Q: What does DFT-LDA give for Li_i^0 in Hf1 Nb1 O4 (P-4m2) (24-atom cell, from the pure elements) (remark: doubtful: it includes the strain energy of another functional's geometry)?
A: The formation energy E<sub>f</sub> is 0.30 eV.

Q: What does PET-OMAD-S (machine-learned potential) give for a H<sub>i</sub> (q = 0) center in alpha-W (32-atom supercell, referenced to the pure elements)?
A: The formation energy E<sub>f</sub> is 0.80 eV.